Computed values

Formula	System	Functional	Remark	Reaction enthalpy at 298 K [eV]
reaction Ir(hfac)(CO)2(g) + 3 O3(g) + 9/2 H2(g) → Ir(s) + CF3CHO(g) + CO2(g) + 3 CO(g) + 3 O2(g) + CH4(g) + H2O(g) + 3 HF(g)	hfac: hexafluoroacetylacetonate	ωB97M-V with measured sublimation enthalpies	this method missed its lab check	-13.35
reaction 2 MoCp2Cl2(g) + 10 N2H4(g) → Mo(s) + MoCl4(g) + 20 HCN(g) + 20 H2(g)	-	CCSD(T) with measured sublimation enthalpies	-	13.71
the reaction WBr5(g) + 5/2 CH3CH(CH3)OH(g) → W(s) + 5/2 CH3C(CH3)O(g) + 5 HBr(g)	-	ωB97M(2) with measured sublimation enthalpies	the same calculation in ωB97M-V missed its lab check	2.19
reaction Ni(tmeda)Cl2(g) + 1/2 N2H4(g) → Ni(s) + tmeda(g) + 1/2 N2(g) + 2 HCl(g)	tmeda: tetramethylethylenediamine	ωB97M(2) with measured sublimation enthalpies	the same calculation in ωB97M-V missed its lab check	0.98
the reaction MoCl4(g) + 10 SiH2Cl2(g) → MoSi2(s) + 8 SiHCl3(g) + 6 H2(g)	-	ωB97M(2) with measured sublimation enthalpies and rev-vdW-DF2's formation energy of the solid	the same calculation in ωB97M-V missed its lab check	-5.60
the reaction Ti(N(CH3)2)3Cp(g) + 2 SiH4(g) → TiSi2(s) + CpH(g) + 3 CH3NCH2(g) + 5 H2(g)	-	CCSD(T) with measured sublimation enthalpies and rev-vdW-DF2's formation energy of the solid	-	3.30
the reaction 1/2 [Cu(iPr-amd)]2(g) → Cu(s) + 1/2 HiPr-amd(g) + 1/2 CH3CH(CH3)NC(CH3)NC(CH3)CH3(g)	HiPr-amd: N,N'-diisopropylacetamidine, iPr-amd: N,N'-diisopropylacetamidinate	ωB97M-V with measured sublimation enthalpies	this method missed its lab check	-0.06
reaction 2 Ni(CH2CHCH2)Cp(g) + 7 Al(CH3)3(g) + 17/2 H2(g) → Ni2Al3(s) + 2 Al(CH2CHCH2)(CH3)2(g) + 2 AlCp(g) + 17 CH4(g)	-	ωB97M(2) with measured sublimation enthalpies and rev-vdW-DF2's formation energy of the solid	the same calculation in ωB97M-V missed its lab check	-10.02
reaction Ni(dmap)2(g) + AlH3(N(CH3)3)(g) → NiAl(s) + 2 CH3N(CH3)CH2C(CH3)O(g) + N(CH3)3(g) + 5/2 H2(g)	dmap: 1-dimethylamino-2-propoxide	ωB97M(2) with measured sublimation enthalpies and rev-vdW-DF2's formation energy of the solid	the same calculation in ωB97M-V missed its lab check	0.50